{"compound": "amorphous HfO2 with 6.7 OH per nm²", "system": "reaction O-H* + HfCp2Me2 → O-Hf(C5H5)Me2* + CpH (HfCp2Me2 = bis(cyclopentadienyl)dimethylhafnium) at a full inhibitor layer of butanethiol (bound by BuSH + OH* → C4H9S* + H2O; 3.3 per nm²), less one molecule per cell,, 1.19 nm² cell, gas at 10 Pa", "method": "transition-state theory on r²SCAN+rVV10", "remark": "not checked against measurements; one patch of a glass that a learned potential made; with estimated vibrations", "log10 of the net rate per site in s⁻¹ at 150 °C, ignoring competing reactions": -7.8, "log10 of the net rate per site in s⁻¹ at 250 °C, ignoring competing reactions": -6.8, "log10 of the net rate per site in s⁻¹ at 350 °C, ignoring competing reactions": -6.1}